{"formula": "magnesium lanthanum manganese oxide MgLa2MnO6", "sg": "R-3", "case": "(11-20) surface plane, 11.0 Å film", "xc": "HSE06", "avg. NN distance rNN [Å]": 1.978, "film thickness t from the outermost nuclear positions [Å]": 10.17, "minimum nearest-neighbour distance [Å]": 1.770}